First-principles data

With HSEsol, we obtain for a (101) slab of NbPd (film thickness ~9 Å, {111}-oriented with respect to the parent cubic axes, Ta in place of the outermost Nb) a D(E) averaged from about 0.2 eV below to about 0.2 eV above E_F of 0.609 states/eV per atom.
With EV93, we obtain for the (001) face of Ca₃Pd₄Bi₂ [C2/m, no. 12] (slab thickness = 8.9 Å) a WF of 2.29 eV.
Calculations on NbWS2Te2 [Cm] with r2SCAN+D3(BJ) yield a formation energy from the elements of -0.71 eV atom⁻¹.
With rev-vdW-DF2, we obtain for a (001) slab of WPd₄ (thickness ≈ 8 Å, Ni substituted for the outermost Pd) a WF of 4.93 eV.
Calculations on a neutral Cd vacancy defect (site 2 of 2) in MgCd₂Zn₃O₆ [Pm, no. 6] (24-atom simulation cell, with respect to the elemental phases) with PET-OMat-S (machine-learned potential) yield a formation energy of 4.46 eV.
Calculations on LaNiSb [P6₃/mmc, no. 194] with PBEsol+DMFT yield a largest paramagnetic-state d-shell local moment at long times of 0.053 μ_B and a maximum short-time (τ = 0) d-shell moment of 0.966 μ_B.
With GGA-PBEsol, we obtain for NbRhAu [I4mm, no. 107] a D(E) averaged from about 0.4 eV below to about 0.4 eV above E_F of 0.628 states/eV per atom.
With HSE, we obtain for a neutral H interstitial in ThRuSi3 [I4mm] (25-atom cell) a D(E) averaged from about 0.4 eV below to about 0.4 eV above E_F of 0.277 states/eV per atom.
With r2SCAN+D3(BJ), we obtain for SiS₂ [P4₂/nmc, no. 137] a conduction-band effective mass of 0.39 mₑ.
With SOGGA, we obtain for a neutral Sb-on-Ga antisite (site 1 of 3) in In4Ga3Sb7 [Cm] (42-atom cell, from the pure elements) (remark: doubtful: it includes the strain energy of another functional's geometry) a formation energy of 1.11 eV.
Calculations on substitutional Au on the Zn site in ordered Mg₀.₂₅Hg₀.₅Zn₀.₂₅Te [P3m1, no. 156] (1 out of 4) with r²SCAN yield a substitutional energy of 1.37 eV.
Calculations on substitutional Ag on the Cu site in La₅CuBi₃ [P6₃/mcm, no. 193] (1 out of 4) with GGA-PBEsol yield a D(E) averaged from about 0.4 eV below to about 0.4 eV above E_F of 1.042 states/eV per atom.
With r²SCAN, we obtain for substitutional S on the Cl site in K₄AuCl₃ [Pm3̄m, no. 221] (1 out of 12) an a of 6.405 Å, an average distance from the dopant site to its 6 nearest neighbors of 3.240 Å and a lattice volume change on a per-atom basis of 0.465 %.
Calculations on Y₆Lu₂O [Fm3̄m, no. 225] with GGA-PBEsol yield a calculated band gap E_g of 0.00 eV.
Experimentally, undoped SiO2 (phase not stated) has a band gap of 9.0 eV (300 K). With r²SCAN, we obtain for substitutional Fe on the Si site in SiO₂ [I4̄2d, no. 122] (dopant: Fe, 25%) (remark: doubtful: the cells may differ in a second way, such as a distortion that only some of them made, so their differences needn't come from the stated change) a calculated largest energy gap near the Fermi level of 2.291 eV and a calculated HOMO-LUMO gap of 0.000 eV.
With MACE-MPA-0 (machine-learned potential), we obtain for the (010) face of Pd₃Au₄ [Immm, no. 71] (slab thickness = 5.9 Å) a surface formation energy of 1.26 J m-2.
With HSE03, we obtain for SrCuZnGe₂ [P4/nmm, no. 129] a calculated band gap E_g of 0.00 eV.
With PBEsol+DMFT, we obtain for substitutional Bi on the Pt site (site 4 of 4) in VPt₄S₃Se₇ [Cm, no. 8] (dopant: Bi, 12.5%) (remark: doubtful: the cells may differ in a second way, such as a distortion that only some of them made, so their differences needn't come from the stated change) a largest paramagnetic-state d-shell local moment at long times of 1.689 μ_B and a maximum short-time (τ = 0) d-shell moment of 2.272 μ_B.
Calculations on PdAgZn2 [P4/mmm] with GGA-PBEsol yield a lowest optical phonon frequency at Γ (imaginary shown as negative) of 89.28 cm⁻¹.
With GGA-PBEsol, we obtain for the (101̄0) face of LiSnS₂ [R3̄m, no. 166] (slab thickness = 4.3 Å) (remark: doubtful: a label or description may not fit the structure that was computed) an ionization potential of 5.51 eV.
Calculations on Sr₇TaO₈ [I4/mmm, no. 139] (long dopant–dopant distance) with HSE (remark: doubtful: differences from other cells or methods may come from unequal k-meshes, smearings or other settings) yield a net spin magnetization integrated over the cell of 2 μ_B and a maximum site-projected spin moment of 0.755 μ_B.
Calculations on substitutional Al on the Zn site (site 1 of 4) in ordered Cd₀.₅Zn₀.₅S₀.₈₇₅Te₀.₁₂₅ [Pm, no. 6] (1 out of 8) with r²SCAN yield a substitutional energy of 0.65 eV.
With r2SCAN+rVV10, we obtain for Lu3Sc3Ru4Al2 [I4/mmm] (remark: doubtful: it includes the strain energy of another functional's geometry) a formation energy from the elements of -0.56 eV atom⁻¹.
Calculations on the (110) surface of Ba2AuSb [Fm-3m] (11.5 Å film) with PBEsol+D3 yield a calculated band gap E_g of 0.42 eV.